PBEsol ΔSCF on r2SCAN geometries run on zinc monoxide, nearest-neighbor N_O–Li_i pair, charge 0, atom: Li with 2 O at 1.91 Å, 1 N at 1.93 Å and 6 Zn at 2.40 to 2.41 Å, part of the defect (remark: such values missed their lab check, which had only other elements) finished: Li 1s core-level binding energy shift relative to substitutional Li on the Zn site in charge state -1 = 1.39 eV
HSE06 ΔSCF on r2SCAN geometries run on indium gallium zinc oxide (P2/m, #10), nearest-neighbor Li_Zn–W_In pair, Ga and Zn ordered in rows, charge +2, on the In site with 6 O at 2.15 to 2.21 Å, atom: Li with 5 O at 1.95 to 2.22 Å, part of the defect (remark: such values missed their lab check, which had only other elements) finished: Li 1s core-level binding energy shift relative to substitutional Li on the Zn site in charge state -1 = 0.96 eV
HSE06 ΔSCF on r2SCAN geometries run on elemental silicon, nearest-neighbor Sn_Si–Li_i pair, charge +1, atom: Li with 9 Si at 2.45 to 2.77 Å and 1 Sn at 2.78 Å, part of the defect (remark: such values missed their lab check, which had only other elements; one k-point can split like atoms by about 0.3 eV) finished: Li 1s core-level shift with respect to the lithium interstitial in the +1 charge state = 0.00 eV
PBEsol ΔSCF on r2SCAN geometries run on quartz (silicon(IV) oxide) (P3221, #154), nearest-neighbor B_Si–Li_i pair, charge 0, atom: Li with 4 O at 1.87 to 2.05 Å and 1 B at 2.42 Å, part of the defect (remark: such values missed their lab check, which had only other elements) finished: Li 1s core-level shift with respect to the lithium interstitial in the +1 charge state = -1.48 eV
HSE06 ΔSCF on r2SCAN geometries run on c-diindium trioxide, Li_In, charge 0, on the In site with 6 O at 2.13 to 2.23 Å, atom: Li with 6 O at 2.10 to 2.24 Å, part of the defect (remark: such values missed their lab check, which had only other elements) finished: Li 1s core-level binding energy shift relative to substitutional Li on the In site in charge state -2 = 0.56 eV